Computed values

compound; space group; functional; result
cubic ZrPdZnAl; F-43m; r²SCAN; "number of electrons in occupied 4d states per Zr atom 3.4; occupied Zr 4d band centre relative to EF -2.94 eV; number of electrons in occupied 4d states per Pd atom 9.2; occupied Pd 4d band centre relative to EF -4.18 eV; number of electrons in occupied 3d states per Zn atom 9.9; occupied Zn 3d band centre relative to EF -8.15 eV"
monoclinic Hf6GeAs3P2; C2/m; r²SCAN; "bare Drude plasma energy 3.92 eV; minimum unscreened ħω_p over polarizations 2.81 eV; lowest plasmon excitation energy 19.45 eV; αs (opaque sample) 46 %; visible transmittance T_vis at a film thickness of 10 nm 31 %; hyperbolic bandwidth 0.00 eV"
orthorhombic CaPtGe2; Cmcm; r²SCAN; "optical dielectric constant (real part, 633 nm) 0.38; imaginary permittivity ε″ at 633 nm 16"
rhombohedral Cs4KCuSb2; R-3m; r2SCAN+rVV10; "calculated lowest direct bandgap 1.36 eV; calculated band gap in the presence of spin-orbit coupling 1.04 eV"
Ca2Pt6SiB; R-3m; r²SCAN; "number of electrons in occupied 5d states per Pt atom 9.1; occupied Pt 5d band centre relative to EF -3.34 eV; number of electrons in occupied 3p states per Si atom 3.0; occupied Si 3p band centre relative to EF -4.32 eV; number of electrons in occupied 2p states per B atom 2.8; occupied B 2p band centre relative to EF -5.03 eV"
monoclinic telluric acid (H6TeO6); -; r2SCAN+rVV10; "conduction-band effective mass along the [101] axis 0.51 mₑ; electron effective mass along [010] 0.64 mₑ; effective mass mn* for electrons 15° away from [10−1] 0.70 mₑ"
monoclinic SrV(PO4)2; C2/m; r2SCAN+U; "critical temperature for antiferromagnetic order 1.7 K; mean-field critical temperature 11 K; paramagnetic Curie–Weiss temperature -8.8 K"
Cs2RbBi2Cl9; P321; r2SCAN+rVV10; "average Bader volume of Cs 38.9 Å³; average Bader volume of Rb 31.6 Å³; average Bader volume of Bi 19.9 Å³; average Bader volume of Cl 34.3 Å³"
monoclinic C8H6CdClN3O3S; P21; r2SCAN + spin-orbit coupling; "valence-band spin splitting 0.00 meV; energy separation of the spin-split conduction bands 0.00 meV"
monoclinic Nb3Se5Cl7; P21/m; r2SCAN+rVV10; VB1–VB2 splitting 0.15 eV
orthorhombic LaPt3Al5; Pnma; r²SCAN; formation energy per atom -1.12 eV/atom
Mg3In2Al; Cmmm; r²SCAN; "ħω_p 8.77 eV; rms band velocity at the Fermi level 13.2 ×10⁵ m/s; ρ0λ product 8.82 ×10⁻¹⁶ Ω m²; ωp,min 8.64 eV; maximum Drude plasma frequency 8.87 eV; product of resistivity and electron mean free path along the most favourable axis 8.60 ×10⁻¹⁶ Ω m²"
rhombohedral MgFeTi(PO4)3; R3c; HSE06; maximum absolute site-projected moment within Fe spheres 4.04 μ_B
Ta2NiSe4S2; C2/m; r2SCAN+rVV10; "avg. Bader charge (Ni) 0.41 e; avg. Bader charge (Ta) 1.89 e; avg. Bader charge (Se) -0.65 e; avg. Bader charge (S) -0.80 e"
PdPt5; P4/mmm; r²SCAN; "ratio of absorption cross-section to particle volume for a small sphere suspended in water at wavelengths of 400 to 700 nm 11 μm²/μm³; ratio of absorption cross-section to particle volume for a small sphere suspended in water at wavelengths of 700 to 1350 nm 1.9 μm²/μm³"
trigonal CsMnRuCl6; P312; r2SCAN+U+rVV10; "valence band effective density of states Nv at 300 K 6.1e+20 cm^-3; splitting between the top valence band and the next same-spin band 0.03 eV; energy offset to the valence-band maximum of the other spin channel 0.39 eV"
tetragonal Y2Ni2Ga7Ge; I4mm; r²SCAN; ρλ product along the least favorable axis 74.1 ×10⁻¹⁶ Ω m²
orthorhombic K2PbO3; Pnma; r²SCAN; "avg. Bader charge (K) 0.84 e; avg. Bader charge (Pb) 1.91 e; avg. Bader charge (O) -1.20 e"
tetragonal Li2MgSnS4; I-4; HSE06; "calculated lowest direct bandgap 3.62 eV; calculated band gap in the presence of spin-orbit coupling 3.60 eV; calculated min. direct gap (incl. SOC) 3.60 eV"
V5Mn; C2/m; r²SCAN; formation energy per atom -0.06 eV/atom
K2Cu(C2O4)2·4H2O; P21/c; r2SCAN+rVV10 shifted to the HSE06 gap; "refractive index along a* (λ = 589 nm) 1.49; b-axis refractive index at 589 nm 1.54; refractive index along the c axis at 589 nm 1.71"
trigonal C6H18Cl2N18NiO4; P3; HSE06; calculated lowest direct bandgap 5.48 eV
Ti2Fe2Ir2ZnAl; P-4m2; r²SCAN; "EFG tensor eigenvalue Vzz for Fe -6.19 ×10²¹ V/m²; EFG asymmetry (Fe) 0.12; EFG tensor eigenvalue Vzz for Zn 0.65 ×10²¹ V/m²; EFG asymmetry (Zn) 0.51; magnitude of CQ(Zn) 1.93 MHz; highest zero-field quadrupole resonance frequency of the Zn nuclei 0.553 MHz"
orthorhombic Pr3Os; Pnma; r²SCAN; "reflectivity (450 nm) 59 %; reflectivity (550 nm) 57 %; reflectivity (633 nm) 56 %; reflectivity (650 nm) 56 %"
Cs2V2O5; C2/m; r2SCAN+U; "average Bader volume of Cs 32.5 Å³; average Bader volume of V 7.8 Å³; average Bader volume of O 15.4 Å³"
cubic Al5S8; F-43m; r²SCAN; "net magnetization 0.048 T; spin polarisation at the Fermi level -77 %"
monoclinic Ba4Se2BrCl; P2/m; r2SCAN+rVV10; "Ba 5d projected DOS at the Fermi level (states/eV per Ba atom) 0.76; Se 4p projected DOS at the Fermi level (states/eV per Se atom) 0.036; Br 4p projected DOS at the Fermi level (states/eV per Br atom) 0.036; Cl 3p projected DOS at the Fermi level (states/eV per Cl atom) 0.035"
La8Ga2Si; C2/m; r²SCAN; "ħω_p 2.16 eV; rms band velocity at the Fermi level 2.43 ×10⁵ m/s; ρ0λ product 27.9 ×10⁻¹⁶ Ω m²; ωp,min 2.03 eV; maximum Drude plasma frequency 2.37 eV; product of resistivity and electron mean free path along the most favourable axis 25.2 ×10⁻¹⁶ Ω m²"
tetragonal MgVPt6; P4/mmm; r²SCAN; "ħω_p 4.04 eV; rms band velocity at the Fermi level 3.39 ×10⁵ m/s; ρ0λ product 11.0 ×10⁻¹⁶ Ω m²; ωp,min 3.06 eV; maximum Drude plasma frequency 4.46 eV; product of resistivity and electron mean free path along the most favourable axis 9.25 ×10⁻¹⁶ Ω m²"
orthorhombic V6W5Ge; Immm; r²SCAN; formation energy per atom -0.12 eV/atom
orthorhombic RbCaAsO4; Cmcm; r²SCAN; average volume per atom 15.8 Å³/atom
trigonal Ni3P2S8; P-3m1; r2SCAN+rVV10; "avg. Bader charge (Ni) 0.60 e; avg. Bader charge (P) 1.67 e; avg. Bader charge (S) -0.64 e"